First-principles data

* tetragonal Li2TlI2Cl (space group I-42m): DFT-LDA (remark: doubtful: the cell and its end members may not have kept one structure) energy of mixing from Li2TlI3 and Li2TlCl3 in the P-4m2 structure 28.79 meV/atom